First-principles data

We ran DFT (r2SCAN) on H_i near the a-La2O3/a-SiO2 interface (host a-SiO2, depth from interface 1: 2.4 Å, bonded neighbors: 1 O at q = +1, 1 Si at q = -1) (remark: one site in one model; includes a wider rearrangement of the stack; not converged with the cell's size; the same calculation in HSE06 missed its lab check) and found that its E_t − E_v (+1/-1), a-La2O3 is 1.94 eV.